Simulation summary

amorphous InGaZnO4, Ga atom (neighbours O at 1.85, 1.85 and 1.87 Å; H at 1.61 Å; nearest metal Zn at 2.93 Å; 1.61 Å from the defect) at an O vacancy holding one H (charge -1; as H on metal; the missing O was bonded to 1 Ga and 2 Zn; nearest metals Ga at 1.7 Å, Zn at 1.9 Å, Zn at 2.1 Å, Ga at 3.2 Å and Ga at 3.6 Å) | HSE06 on r2SCAN geometries (remark: such values missed their lab check; a learned potential made the glass; it may ionize in a larger cell; metals trap two of the electrons, and in HSE06 such forms are almost never as stable as charge +1) | ⁷¹Ga quadrupole coupling constant (C_Q): -8.8 MHz | electric field gradient asymmetry parameter: 0.56